DFT results

* rutile-type chromium dioxide: r²SCAN magnetic moment 0.67 Bohr magnetons per atom; vs experimental value: saturation moment per atom 0.667 μB (0 K)